Calculated properties

According to ωB97M-V//ωB97X-D3(BJ), the gas-phase dissociative ionization e⁻ + Ni(OH)(dmap) → Ni(dmap)⁺ + OH + 2 e⁻ (dmap: 1-dimethylamino-2-propoxo) (remark: not checked against measurements) has a 0 K thermochemical threshold energy of 10.56 eV.
According to CCSD(T)//ωB97X-D3(BJ), the gas-phase dissociative ionization e⁻ + HfF4(C2H4) → HfF3(C2H4)⁺ + F + 2 e⁻ (remark: not checked against measurements) has a 0 K thermochemical threshold energy of 13.28 eV.
According to B2GP-PLYP-D3(BJ)//ωB97X-D3(BJ), the gas-phase dissociative electron attachment e⁻ + BH(tBu)2 → B(tBu)2 + H⁻ (remark: not checked against measurements) has a 0 K thermochemical threshold energy of 3.80 eV.
At the r²SCAN-D4//ωB97X-D3(BJ) level, the gas-phase dissociative ionization e⁻ + SbCl3(SMe2) → SbCl2(SMe2) + Cl⁺ + 2 e⁻ (remark: not checked against measurements) shows a 0 K thermochemical threshold energy of 16.48 eV.